Hg8S3Se4Te (P4/mmm) was studied in r2SCAN, where its theoretical band gap equals 0.0 eV.

Pd5PbSb (P4/mmm) was studied in TM (remark: doubtful: it includes the strain energy of another functional's geometry), where its ΔE_f equals -0.4 eV per atom.

Within PBEsol, NbPt₅Zn₂ (I4/mmm) (-2% biaxial strain in the (001) plane) is found to have a DOS near E_F (about ±0.2 eV) of 0.383 states/eV per atom, an energy relative to the unstrained structure of 10.97 meV per atom and a half-trace of the in-plane stress tensor (compression negative) of -6.506 GPa.

Within DD-r2SCANH, GeLi₂RaSe₄ (I4̄2m) (-0.8% uniaxial strain along [100]) is found to have a theoretical lowest direct bandgap of 2.946 eV.

Within PBEsol+U, KSmS2 (R-3m) is found to have a DOS near E_F (about ±0.2 eV) of 1.033 states/eV per atom, a mean Fermi velocity ⟨v_F⟩ of 1.186 10⁵ m/s, a degree of spin polarisation around E_F of 87.55 % and a maximum atom-resolved spin moment of 5.233 μ_B.

Within TM, CoGa₂MgSr (P4/mmm) is found to have a power reflection coefficient at 589 nm of 50.28 %, a real part of the complex refractive index at 589 nm of 4.064, an extinction coefficient κ (λ = 589 nm) of 2.655, a real part of the complex refractive index at 193 nm of 0.953 and an extinction coefficient κ (λ = 193 nm) of 2.017.

Within PBEsol, Nb2RuCo3 (R-3m) (+1.5% biaxial strain in the (0001) plane) is found to have a DOS near E_F (about ±0.2 eV) of 1.552 states/eV per atom, an energy relative to the unstrained structure of 7.918 meV per atom and a half-trace of the in-plane stress tensor (compression negative) of 6.474 GPa.

Within PET-OMat-S (machine-learned potential), CoNiSi₂ (Pmc2₁) (+1% biaxial strain in the (001) plane, other dimensions held) is found to have an energy relative to the unstrained structure of 2.743 meV per atom and a half-trace of the in-plane stress tensor (compression negative) of 3.600 GPa.

Hg₄MgSeTe₄ (Imm2) was studied in r2SCAN+rVV10, where its atomic volume equals 33 Å3/atom.

Within PBEsol, Ge₂N₈SiSn₃ (R3m) is found to have an atomic volume of 11 Å3/atom.

Within HSE06, Ca₄O₅Zn (I4) (+1.5% biaxial strain in the (001) plane, other dimensions held) is found to have a theoretical band gap of 4.6 eV.

Within rev-vdW-DF2, At₂ClLa (R3m) (+1% biaxial strain in the (0001) plane) is found to have an atomic volume of 39 Å3/atom.

Within LDA, BaCa₃Ge₄O₁₂ (Pm) (-2.4% biaxial strain in the (100) plane) is found to have a theoretical lowest direct bandgap of 1.441 eV.

TiCo2Al (Fm-3m) (on the lattice of TiPt2Al) was studied in LDA, where its DOS near E_F (about ±0.2 eV) equals 0.525 states/eV per atom, its mean Fermi velocity ⟨v_F⟩ equals 2.911 10⁵ m/s, its degree of spin polarisation around E_F equals 69.71 % and its maximum atom-resolved spin moment equals 0.657 μ_B.

Ba₃Ga₃O₁₄SbSi₂ (P321) was studied in evGW@r2SCAN, where its onset energy of strong light absorption (abs. coeff. 10/μm) equals 7.431 eV, its power reflection coefficient at 589 nm equals 6.484 %, its real part of the complex refractive index at 589 nm equals 1.683, its extinction coefficient κ (λ = 589 nm) equals 0.000, its real part of the complex refractive index at 193 nm equals 1.871 and its extinction coefficient κ (λ = 193 nm) equals 0.000.

Within r2SCAN, Ru2SiGe (P21) is found to have an atomic volume of 14 Å3/atom.